Calculated properties

orthorhombic C4H6I2N2Zn [Cmcm, orthorhombic], at 4 gigapascals; HSE06+D3; calculated E_g: 4.60 eV
rhombohedral Mo1 O12 Sc6 [R-3, rhombohedral]; LDA; calculated E_g: 2.42 eV
trigonal Cr1 K1 O6 Te1 [P312, trigonal], at 5 gigapascals; HSE06; calculated E_g: 2.41 eV
CsRbCa2As2 [P4mm]; r2SCAN; enthalpy of formation: -1.05 eV/atom
triclinic ordered ZnSiP0.5SbAs0.5 [P1, triclinic], P1 atomic arrangement with 50% mixed pairs; rMS-RPBEl (remark: doubtful: it includes the strain energy of another functional's geometry); total-energy difference E − E(ordered C2): -3.361 meV per atom
cubic C1 Pb1 Yb3 [Pm-3m, cubic]; r2SCAN; R at 589 nm: 37.19 %; n(589 nm): 1.433; optical constant k at λ = 589 nm: 1.791; n(193 nm): 0.977; optical constant k at λ = 193 nm: 1.402
rhombohedral Ag1 Au2 Sn4 [R-3m, rhombohedral]; r2SCAN (remark: doubtful); electronic DOS in a window of about ±0.2 eV centered on the Fermi energy: 0.396 states/eV per atom
SnGe2Br6 [C2/m]; Hartree-Fock; 50th-percentile optical transition energy: 11.50 eV
cubic Fe4 Ir1 Ti1 [F-43m, cubic]; PBEsol; magnetization M: 1.13 Bohr magnetons per atom
cubic Ca4 Na1 O12 Ta3 [Im-3m, cubic]; PBEsol; incompressibility: 147 GPa
CrMn2Co [Fm-3m]; LDA (remark: doubtful); magnetization M: 1.15 Bohr magnetons per atom
monoclinic ordered CsHgBrI1.5Cl0.5 [Pm, monoclinic], uniaxial [001] strain of -0.8%; PBEsol; conduction-band effective mass: 0.59 m0